Computed values

Compound & Symmetry & Theory & Result \\
\hline
K2TaSbO6 & Fm-3m & DFT (r2SCAN) & volumetric mass density 6.31 g cm⁻³; signed distance to the hull of all other phases (positive above) 13 meV per atom; E$_{coh}$ 5.27 eV per atom \\
ScSbO$_4$ & P2/c & DFT (r2SCAN) & volumetric mass density 5.48 g cm⁻³; signed distance to the hull of all other phases (positive above) -87 meV per atom; E$_{coh}$ 5.55 eV per atom \\
Ru-Sn compound RuSn$_2$ & Fm$\bar{3}$m & DFT-PBE & volumetric mass density 8.56 g cm⁻³; signed distance to the hull of all other phases (positive above) 147 meV per atom; E$_{coh}$ 4.39 eV per atom; D(E$_F$) 0.90 per eV per atom \\
Cs2Zn2Te5 & C2/m & DFT-PBEsol & volumetric mass density 5.34 g cm⁻³ \\
lead copper indium sulfide (Pb$_2$CuIn$_3$S$_7$) & Cm & DFT (r2SCAN) & volumetric mass density 5.97 g cm⁻³; signed distance to the hull of all other phases (positive above) 49 meV per atom; E$_{coh}$ 3.53 eV per atom \\
barium indium oxide (BaIn$_2$O$_4$) & Fd$\bar{3}$m & DFT-PBEsol & volumetric mass density 6.41 g cm⁻³ \\
lanthanum yttrium iron boride (LaYFe$_4$B$_4$) & P4/mmm & DFT-PBE & volumetric mass density 6.31 g cm⁻³; signed distance to the hull of all other phases (positive above) 36 meV per atom; E$_{coh}$ 5.71 eV per atom; D(E$_F$) 0.61 per eV per atom \\
Sc$_2$SeI$_2$ & P$\bar{3}$m1 & DFT (r2SCAN) & volumetric mass density 4.87 g cm⁻³; signed distance to the hull of all other phases (positive above) -32 meV per atom; E$_{coh}$ 4.18 eV per atom; D(E$_F$) 0.39 per eV per atom \\